First-principles data

Task: estimate the DFT-r2SCAN result for RhPt3Zn4 in P4/mmm, no. 123.
Answer: ρ_calc 14.18 g/cm^3, decomposition energy ΔE_d (compound minus competing phases) 32 meV per atom, cohesive energy 4.12 eV per atom and total density of states (TDOS) at E_F 0.24 per eV per atom

Q: What does r2SCAN+U give for MnAu2F8 in P21/c?
A: The ρ_calc is 6.15 g/cm^3 and the decomposition energy ΔE_d (compound minus competing phases) is 14 meV per atom.

Q: What does DFT-r2SCAN give for Mn2BiSb in P-6m2?
A: The ρ_calc is 7.95 g/cm^3, the decomposition energy ΔE_d (compound minus competing phases) is 3 meV per atom, the cohesive energy is 2.96 eV per atom and the total density of states (TDOS) at E_F is 0.39 per eV per atom.

Q: What does r2SCAN+rVV10 give for EuBeSiO4 in I-4?
A: The ρ_calc is 4.88 g/cm^3 and the cohesive energy is 6.40 eV per atom.

Task: estimate the r2SCAN+rVV10 result for Rb2HgCl4 in I4/mmm, no. 139.
Answer: ρ_calc 3.83 g/cm^3, decomposition energy ΔE_d (compound minus competing phases) 28 meV per atom and cohesive energy 2.78 eV per atom

Task: estimate the DFT-r2SCAN result for Li3MnP2 in I-42d, no. 122.
Answer: ρ_calc 2.35 g/cm^3, decomposition energy ΔE_d (compound minus competing phases) 52 meV per atom, cohesive energy 3.15 eV per atom and total density of states (TDOS) at E_F 0.21 per eV per atom

Task: estimate the DFT-r2SCAN result for Y2Fe6Co9Ni2 in R-3m.
Answer: ρ_calc 7.83 g/cm^3, cohesive energy 4.71 eV per atom and total density of states (TDOS) at E_F 0.83 per eV per atom

Task: estimate the DFT-r2SCAN result for SrRh4As3 in P4/mmm, no. 123.
Answer: ρ_calc 8.28 g/cm^3, decomposition energy ΔE_d (compound minus competing phases) -5 meV per atom, cohesive energy 4.78 eV per atom and total density of states (TDOS) at E_F 0.36 per eV per atom

Task: estimate the r2SCAN+rVV10 result for Na4TlCl5 in I4/m, no. 87.
Answer: ρ_calc 3.25 g/cm^3, decomposition energy ΔE_d (compound minus competing phases) 47 meV per atom and cohesive energy 3.26 eV per atom

Task: estimate the r2SCAN+rVV10 result for Sr8Fe2As2S7 in C2/m, no. 12.
Answer: ρ_calc 4.07 g/cm^3, decomposition energy ΔE_d (compound minus competing phases) 35 meV per atom, cohesive energy 4.76 eV per atom and total density of states (TDOS) at E_F 0.14 per eV per atom

Task: estimate the DFT-r2SCAN result for RbNbO3 in Pbcm.
Answer: ρ_calc 4.08 g/cm^3, decomposition energy ΔE_d (compound minus competing phases) 105 meV per atom and cohesive energy 5.76 eV per atom

Task: estimate the r2SCAN+U result for CsCuCoF7 in Pc, no. 7.
Answer: ρ_calc 4.45 g/cm^3

Q: What does DFT-r2SCAN give for Mg2Ni3Be in P63/mmc, no. 194?
A: The ρ_calc is 5.26 g/cm^3, the cohesive energy is 3.75 eV per atom and the total density of states (TDOS) at E_F is 0.51 per eV per atom.

Task: estimate the r2SCAN+rVV10 result for PaCI in C2/m.
Answer: ρ_calc 8.45 g/cm^3, decomposition energy ΔE_d (compound minus competing phases) 56 meV per atom, cohesive energy 6.22 eV per atom and total density of states (TDOS) at E_F 0.49 per eV per atom

Task: estimate the DFT-PBE result for U4ZrSiSb3 in P-6c2, no. 188.
Answer: ρ_calc 11.11 g/cm^3, decomposition energy ΔE_d (compound minus competing phases) 92 meV per atom, cohesive energy 5.20 eV per atom and total density of states (TDOS) at E_F 2.42 per eV per atom

Q: What does r2SCAN+rVV10 give for LaSnSe in P4/nmm?
A: The ρ_calc is 6.60 g/cm^3, the cohesive energy is 5.03 eV per atom and the total density of states (TDOS) at E_F is 0.511 per eV per atom.